Calculated properties

crystal & system & theory & product-state length of the new O-Hf bond [angstrom] & product-state length of the new H-O bond [angstrom] \\
\hline
clean (-111) facet of m-HfO2 & ligand transfer O* + Htfac → O-H* + tfac* (tfac = trifluoroacetylacetonate), which hands tfac to a top Hf atom (originally bonded to 6 O), 1.31 nm² cell & r2SCAN+rVV10 & 2.22 & 0.96 \\